orthorhombic Ca2Ge, point defect Ga_Ge, at the allowed chemical potentials that minimize its formation energy by r2SCAN with HSE06 band edges -> formation energy (EF = Eg/2) 0.22 eV
ordered CdSnSb0.5P1.5 (space group C2, #5), point defect V_Sb, at the allowed chemical potentials that minimize its formation energy by r2SCAN+rVV10 with HSE06 band edges (remark: further charges may be stable) -> formation energy (EF = Eg/2) 1.34 eV